compound  system  method  remark  PL FWHM (0 K, hole capture, initial charge +1) [eV]
m-HfO2  F–H complex (F_O–H_i), 3-fold Hf-coordinated O site, mean distance 2.08 Å, total magnetic moment 0 μB for q = +2 and 1 μB for q = +1  HISS  one charge is never the lowest (negative U); the pair isn't bound at some charges; the host also self-traps holes; such values missed their lab check  0.56